Simulation summary

Within Hartree-Fock, In2Ga2PAs3 (R3m) (+2% biaxial strain in the (10-10) plane) is found to have a mean atomic volume of 26.7 Å³ per atom. Ru2NiAl3 (No. 123) was studied in OFR2, where its mean atomic volume equals 12.8 Å³ per atom.